| Crystal | Space group | Case | Functional | Remark | Result |
|---|---|---|---|---|---|
| Ba<sub>2</sub>LaNbO<sub>6</sub> | C2/m, #12 | electrons | r²SCAN with spin–orbit coupling | - | highest power factor over relaxation time (with a coefficient of at least 100 microvolt per K, 300 K) 18 ×10¹⁰ W/(m K² s) |
| RhSbP | P2<sub>1</sub>/c, #14 | holes | HSE06 with spin–orbit coupling | - | highest power factor over relaxation time (with a coefficient of at least 100 microvolt per K, 300 K) 17 ×10¹⁰ W/(m K² s) |
| calcium ferrite-type MgAl<sub>2</sub>O<sub>4</sub> | Pnma, #62 | holes | r²SCAN with spin–orbit coupling | - | highest power factor over relaxation time (300 K) 22 ×10¹⁰ W/(m K² s); highest power factor over relaxation time (600 K) 34 ×10¹⁰ W/(m K² s); highest power factor over relaxation time (900 K) 38 ×10¹⁰ W/(m K² s) |
| C₁₄H₆AgN₇O₃ | Cm, monoclinic | electrons in the conduction band | r²SCAN with spin–orbit coupling | The undoped crystal's own electrons and holes change the coefficient by 10 μV/K or more up to 10¹⁸ per cm³ at 900 K, and the second set's often at heavier doping and lower temperature too. Those values hang on the gap, and on giving electrons and holes the same relaxation time. r2SCAN usually makes a gap too narrow. HSE06 gives these bands a gap of 2.79 eV | highest power factor over relaxation time (300 K) 10 ×10¹⁰ W/(m K² s); highest power factor over relaxation time (600 K) 14 ×10¹⁰ W/(m K² s); highest power factor over relaxation time (900 K) 13 ×10¹⁰ W/(m K² s) |
| Cu<sub>3</sub>NbSe<sub>3</sub>S | R3m, #160 | holes | HSE06 with spin–orbit coupling | - | highest power factor over relaxation time (with a coefficient of at least 100 microvolt per K, 300 K) 11 ×10¹⁰ W/(m K² s) |
| ZnIn<sub>2</sub>Se<sub>3</sub>S | P1, #1 | holes | HSE06 with spin–orbit coupling | - | highest power factor over relaxation time (300 K) 8.6 ×10¹⁰ W/(m K² s); highest power factor over relaxation time (600 K) 29 ×10¹⁰ W/(m K² s); highest power factor over relaxation time (900 K) 51 ×10¹⁰ W/(m K² s) |
| SrBe<sub>3</sub>O<sub>4</sub> | P-62c, #190 | electrons | HSE06 with spin–orbit coupling | - | highest power factor over relaxation time (300 K) 2.9 ×10¹⁰ W/(m K² s); highest power factor over relaxation time (600 K) 7.9 ×10¹⁰ W/(m K² s); highest power factor over relaxation time (900 K) 14 ×10¹⁰ W/(m K² s) |
| Sr2PdF6 | Cmce | holes | HSE06 with spin–orbit coupling | The holes are so heavy that they may hop rather than move in bands, which the calculation assumes | highest power factor over relaxation time (300 K) 2.2 ×10¹⁰ W/(m K² s); highest power factor over relaxation time (600 K) 1.2 ×10¹⁰ W/(m K² s); highest power factor over relaxation time (900 K) 0.86 ×10¹⁰ W/(m K² s) |
| HoOCl | P4/nmm | electrons | r²SCAN with spin–orbit coupling | - | highest power factor over relaxation time (with a coefficient of at least 100 microvolt per K, 300 K) 7.3 ×10¹⁰ W/(m K² s) |
| SbAsO<sub>4</sub> | P2<sub>1</sub>/m, #11 | holes | r²SCAN with spin–orbit coupling | - | highest power factor over relaxation time (300 K) 25 ×10¹⁰ W/(m K² s); highest power factor over relaxation time (600 K) 57 ×10¹⁰ W/(m K² s); highest power factor over relaxation time (900 K) 79 ×10¹⁰ W/(m K² s) |
| Mg<sub>2</sub>PdO<sub>4</sub> | Cmmm, #65 | holes | r²SCAN with spin–orbit coupling | - | highest power factor over relaxation time (300 K) 5.8 ×10¹⁰ W/(m K² s); highest power factor over relaxation time (600 K) 17 ×10¹⁰ W/(m K² s); highest power factor over relaxation time (900 K) 29 ×10¹⁰ W/(m K² s) |
| beta-TeI | - | electrons | HSE06 with spin–orbit coupling | - | highest power factor over relaxation time (300 K) 8.7 ×10¹⁰ W/(m K² s); highest power factor over relaxation time (600 K) 19 ×10¹⁰ W/(m K² s); highest power factor over relaxation time (900 K) 29 ×10¹⁰ W/(m K² s) |
| Ba<sub>2</sub>ZnBiSb | Cmc2<sub>1</sub>, #36 | holes | HSE06 with spin–orbit coupling | - | highest power factor over relaxation time (300 K) 2.9 ×10¹⁰ W/(m K² s); highest power factor over relaxation time (600 K) 9.3 ×10¹⁰ W/(m K² s); highest power factor over relaxation time (900 K) 16 ×10¹⁰ W/(m K² s) |
| TlC<sub>3</sub>H<sub>2</sub>Se | P-1, #2 | electrons | HSE06 with spin–orbit coupling | - | highest power factor over relaxation time (300 K) 10 ×10¹⁰ W/(m K² s); highest power factor over relaxation time (600 K) 27 ×10¹⁰ W/(m K² s); highest power factor over relaxation time (900 K) 40 ×10¹⁰ W/(m K² s) |
| Ba<sub>4</sub>InTaO<sub>8</sub> | Cmmm, #65 | electrons | HSE06 with spin–orbit coupling | - | highest power factor over relaxation time (with a coefficient of at least 100 microvolt per K, 300 K) 6.4 ×10¹⁰ W/(m K² s) |
| BaMg2Ti2O7 | Imm2 | electrons | HSE06 with spin–orbit coupling | - | highest power factor over relaxation time (300 K) 12 ×10¹⁰ W/(m K² s); highest power factor over relaxation time (600 K) 26 ×10¹⁰ W/(m K² s); highest power factor over relaxation time (900 K) 38 ×10¹⁰ W/(m K² s) |
| PtS | P42/mmc | holes | HSE06 with spin–orbit coupling | - | highest power factor over relaxation time (300 K) 15 ×10¹⁰ W/(m K² s); highest power factor over relaxation time (600 K) 45 ×10¹⁰ W/(m K² s); highest power factor over relaxation time (900 K) 80 ×10¹⁰ W/(m K² s) |
| Nd<sub>4</sub>O<sub>4</sub>Se<sub>3</sub> | Amm2, #38 | electrons | DFT-HSE06 | - | highest power factor over relaxation time (with a coefficient of at least 100 microvolt per K, 300 K) 14 ×10¹⁰ W/(m K² s) |
| ZnSb<sub>2</sub>F<sub>8</sub> | C2/m, #12 | electrons | r²SCAN with spin–orbit coupling | - | highest power factor over relaxation time (with a coefficient of at least 100 microvolt per K, 300 K) 16 ×10¹⁰ W/(m K² s) |
| Mg<sub>2</sub>TeO<sub>5</sub> | C2/c, #15 | holes | HSE06 with spin–orbit coupling | - | highest power factor over relaxation time (300 K) 12 ×10¹⁰ W/(m K² s); highest power factor over relaxation time (600 K) 20 ×10¹⁰ W/(m K² s); highest power factor over relaxation time (900 K) 23 ×10¹⁰ W/(m K² s) |
| ordered Hg<sub>0.25</sub>Zn<sub>0.75</sub>O | Pmn2<sub>1</sub>, #31 | holes | r²SCAN with spin–orbit coupling | The undoped crystal's own electrons and holes change the coefficient by 10 μV/K or more up to 10¹⁹ per cm³ at 300 K, up to 10²⁰ at 600 K and up to 10²⁰ at 900 K, and the second set's often at heavier doping and lower temperature too. Those values, of which some even have their sign reversed, hang on the gap, and on giving electrons and holes the same relaxation time. r2SCAN usually makes a gap too narrow. HSE06 gives these bands a gap of 1.22 eV | highest power factor over relaxation time (300 K) 10 ×10¹⁰ W/(m K² s); highest power factor over relaxation time (600 K) 29 ×10¹⁰ W/(m K² s); highest power factor over relaxation time (900 K) 43 ×10¹⁰ W/(m K² s) |
| CaTiSi<sub>2</sub>O<sub>7</sub> | C2, #5 | electrons | HSE06 with spin–orbit coupling | The electrons are so heavy that they may hop rather than move in bands, which the calculation assumes | highest power factor over relaxation time (300 K) 4.8 ×10¹⁰ W/(m K² s); highest power factor over relaxation time (600 K) 5.7 ×10¹⁰ W/(m K² s); highest power factor over relaxation time (900 K) 6.4 ×10¹⁰ W/(m K² s) |
| ordered Mg<sub>0.25</sub>Hg<sub>0.75</sub>Se | P-43m, #215 | electrons | r²SCAN with spin–orbit coupling | The undoped crystal's own electrons and holes change the coefficient by 10 μV/K or more up to 10¹⁸ per cm³ at 600 K and up to 10¹⁹ at 900 K, and the second set's often at heavier doping and lower temperature too. Those values hang on the gap, and on giving electrons and holes the same relaxation time. r2SCAN usually makes a gap too narrow. HSE06 gives these bands a gap of 0.65 eV | highest power factor over relaxation time (300 K) 0.70 ×10¹⁰ W/(m K² s); highest power factor over relaxation time (600 K) 2.1 ×10¹⁰ W/(m K² s); highest power factor over relaxation time (900 K) 4.3 ×10¹⁰ W/(m K² s) |
| Si<sub>2</sub>Se | Cmcm, #63 | electrons | r²SCAN with spin–orbit coupling | The undoped crystal's own electrons and holes change the coefficient by 10 μV/K or more up to 10¹⁹ per cm³ at 300 K, up to 10¹⁹ at 600 K and up to 10²⁰ at 900 K, and the second set's often at heavier doping and lower temperature too. Those values hang on the gap, and on giving electrons and holes the same relaxation time. r2SCAN usually makes a gap too narrow. HSE06 gives these bands a gap of 0.50 eV | highest power factor over relaxation time (with a coefficient of at least 100 microvolt per K, 600 K) 13 ×10¹⁰ W/(m K² s); highest power factor over relaxation time (with a coefficient of at least 100 microvolt per K, 900 K) 21 ×10¹⁰ W/(m K² s) |